{"formula": "ZrSi(001)/Si(111) contact", "xc": "HSE06", "remark": "an idealized interface; the same calculation in r2SCAN failed its lab check", "electron injection barrier at the contact [eV]": 0.29, "p-type SBH [eV]": 0.86}
{"formula": "ZrW2(110) (Fd-3m)/Ca2Nb2O7(110) (Fd-3m) interface", "xc": "r2SCAN+rVV10 with HSE06 band edges", "remark": "this method failed a lab check: a barrier's change between two metals on one substrate", "n-type barrier height [eV]": 0.38, "p-type barrier height [eV]": 2.54}
{"formula": "interface between NbAl3 and ZnO(10-10)", "xc": "r2SCAN with HSE06 band edges", "remark": "this method failed its lab check", "n-type barrier height [eV]": -0.45, "p-type barrier height [eV]": 2.95}
{"formula": "interface between PdTe and Si(100)", "xc": "r2SCAN with HSE06 band edges", "remark": "this method failed its lab check", "n-type barrier height [eV]": 0.59, "p-type barrier height [eV]": 0.53}
{"formula": "interface between Bi and c-BN(110)", "xc": "r2SCAN with HSE06 band edges", "remark": "this method failed its lab check", "n-type barrier height [eV]": 2.11, "p-type barrier height [eV]": 3.67}
{"formula": "interface between TiSi2 and InAs(100)", "xc": "r2SCAN with HSE06 band edges", "remark": "this method failed a lab check: a barrier's change between two contacts on one III–V crystal; this method failed a lab check: a barrier's change between two nitrides or other such compounds on Si or Ge", "n-type barrier height [eV]": -0.47, "p-type barrier height [eV]": 0.72}
{"formula": "P63/mmc Ti2AlC(0001) on Cmcm Ta3N5(001)", "xc": "r2SCAN+rVV10 with HSE06 band edges", "remark": "this method failed a lab check: a barrier's change between two metals on one substrate", "n-type barrier height [eV]": 0.01, "p-type barrier height [eV]": 2.23}
{"formula": "interface between ZrC and ZnO(10-10)", "xc": "r2SCAN with HSE06 band edges", "remark": "this method failed its lab check", "n-type barrier height [eV]": -0.04, "p-type barrier height [eV]": 2.54}